We ran PET-OMat-S (machine-learned potential) on PbAl2S4 (I422) and found that its volume is 23.7 Å^3/atom. We ran SevenNet-0 (machine-learned potential) on TlRbSe (F-43m, #216) and found that its lowest optical phonon frequency at Γ (imaginary shown as negative) is 55.55 1/cm. We ran DFT-PBEsol on LiMoCl6 (R-3, #148) (remark: without LO-TO splitting) and found that its highest optical phonon frequency at Γ is 362 1/cm. When CdSbO2F (P21/m, #11) (+1% biaxial strain in the (100) plane) is calculated with HSE06+D3(BJ), the lowest optical phonon frequency at Γ (imaginary shown as negative) is -25.47 1/cm. We ran PET-OMAD-S (machine-learned potential) on YPdAs (P63mc, #186) and found that its elastic stiffness constant C44 is 45.26 GPa, its Poisson's ratio (Voigt–Reuss–Hill average) is 0.310, its longitudinal sound velocity vl (polycrystalline) is 4.585 km/s, its polycrystalline shear wave velocity is 2.405 km/s and its θD^el is 297.7 K. When K2CaIBr3 (Cm, #8) is calculated with DFT-r2SCAN, the formation energy per atom is -2.15 eV per atom. When PtCu3 (Pm-3m) (+2% uniaxial strain along [110]) is calculated with DFT-PBEsol, the lowest optical phonon frequency at Γ (imaginary shown as negative) is 136.4 1/cm. We ran DFT-PBEsol on Li2AuAs (Cmcm, #63) and found that its lowest optical phonon frequency at Γ (imaginary shown as negative) is 37.51 1/cm. We ran MACE-MPA-0 (machine-learned potential) on Co2Al3 (P-3m1, #164) and found that its elastic stiffness constant C44 is 78.12 GPa, its Poisson's ratio (Voigt–Reuss–Hill average) is 0.260, its longitudinal sound velocity vl (polycrystalline) is 7.048 km/s, its polycrystalline shear wave velocity is 4.014 km/s and its θD^el is 555.3 K. We ran DFT-HSE06 on InAl3N2As2 (P3m1, #156) (+1.2% shear strain between [1-100] and [11-20]) and found that its near-Fermi-level density of states (DOS, window half-width ≈ 0.2 eV) is 0.035 states/eV per atom, its ΔE vs. the undeformed cell is 0.286 meV/atom and its tangential stress is 0.456 GPa. We ran DFT-HSE06 on NbSi2C3 (Imm2, #44) (remark: without LO-TO splitting) and found that its highest optical phonon frequency at Γ is 807 1/cm. We ran DFT (LDA) on Mg2SnS3 (P-3m1, #164) and found that its lowest optical phonon frequency at Γ (imaginary shown as negative) is 77.69 1/cm. We ran DFT-PBEsol on ZrNb2Pd3Zn6 (Imm2, #44) and found that its lowest optical phonon frequency at Γ (imaginary shown as negative) is 36.92 1/cm. We ran DFT (LDA) on SnGeSe4 (C2/m, #12) (+1.5% biaxial strain in the (100) plane) and found that its volume is 23.0 Å^3/atom. We ran DFT-PBEsol on Ca2AuAg (P4/mmm) and found that its formation energy per atom is -0.52 eV per atom. When ZrTaB4 (Immm) is calculated with optB88-vdW, the volume is 9.8 Å^3/atom. When Mg2ZnC3N6 (C2/m, #12) is calculated with DFT-PBEsol, the volume is 10.7 Å^3/atom. We ran MACE-MPA-0 (machine-learned potential) on Mn2GaSi (Immm, #71) and found that its volume is 12.7 Å^3/atom. When Cd2STe (Pmn21, #31) is calculated with DFT (LDA), the volume is 28.2 Å^3/atom. We ran HSE06+D3(BJ) on In2Ga6Se7S (P3m1, #156) (+1% biaxial strain in the (0001) plane, other dimensions held) and found that its calculated Eg is 1.36 eV. When CdMg3O4 (R-3m, #166) is calculated with PET-OMat-S (machine-learned potential), the lowest optical phonon frequency at Γ (imaginary shown as negative) is 104.8 1/cm. When ZnGa3Al4 (Imm2, #44) is calculated with DFT-PBEsol, the near-Fermi-level density of states (DOS, window half-width ≈ 0.2 eV) is 0.358 states/eV per atom. When ditantalum pentoxide (Ta2O5) (C2/m, #12) is calculated with DFT-r2SCAN (remark: doubtful: a label or description may not fit the structure that was computed), the density ρ is 5.985 g/cm³, the shortest bond length from Ta to its first coordination sphere is 1.841 Å and the longest center-to-vertex distance in the Ta coordination polyhedron is 2.089 Å. Measurements on Ta2O5 (phase not stated) find a density of 8.311 g/cm³. When KCaSb (P63/mmc, #194) is calculated with DFT-PBEsol, the elastic stiffness constant C13 is 17.76 GPa, the elastic stiffness constant C33 is 38.20 GPa, the elastic stiffness constant C44 is 24.94 GPa, the Poisson's ratio (Voigt–Reuss–Hill average) is 0.220, the longitudinal sound velocity vl (polycrystalline) is 3.975 km/s and the polycrystalline shear wave velocity is 2.382 km/s. When AgAl7 (Pmmm, #47) is calculated with PET-OMAD-S (machine-learned potential), the volume is 16.2 Å^3/atom. We ran LDA (VWN) on In4AsP3 (Pm-3m, #221) and found that its calculated Eg is 0.00 eV. We ran DFT-HSE06 on Pd3FeAg2 (P4/mmm, #123) and found that its magnetic moment is 0.68 μB/atom. When diantimony trisulfide (Sb2S3) (Fdd2, #43) is calculated with DFT-HSE06, the calculated minimum direct band gap is 2.402 eV. When Sb2S3 (Pnma) is measured, the smallest direct gap is 1.72 eV (single crystal, optical absorption). When K2SrCd2S4 (C2/m, #12) is calculated with DFT-HSE06, the calculated Eg is 2.69 eV. We ran r2SCAN-L on diindium selenide (In2Se) (P-3m1, #164) and found that its near-Fermi-level density of states (DOS, window half-width ≈ 0.2 eV) is 0.272 states/eV per atom and its avg. Fermi velocity vF is 7.467 10⁵ m/s. When Cu2HgSnSe2Te2 (Fmm2, #42) is calculated with LAK, the near-Fermi-level density of states (DOS, window half-width ≈ 0.4 eV) is 0.136 states/eV per atom. We ran DFT-HSE06 on Ba3Hf2O7 (I4/mmm, #139) (+1.5% biaxial strain in the (100) plane, other dimensions held) and found that its calculated Eg is 5.07 eV.